First-principles data

We ran PET-OMAD-S+D3(BJ) (machine-learned potential) on tetragonal Sn2Cs2Cl3Br3 (P4mm) (-0.8% biaxial strain in the (110) plane) and found that its volume is 34 Å³/atom.